Calculated properties

We ran r²SCAN on LaY2In2 (P4/mbm) and found that its volume is 29.9 Å3/atom.
We ran r²SCAN on zirconium silver boride (ZrAgB) (Cmcm, No. 63) and found that its volume is 14.4 Å3/atom.
When SbOF3 (P-1) is calculated with r2SCAN+rVV10, the volume is 15.3 Å3/atom.
When the Y-Ag-Al compound Y3Ag2Al3 (Cmcm, No. 63) is calculated with r²SCAN, the volume is 22.4 Å3/atom.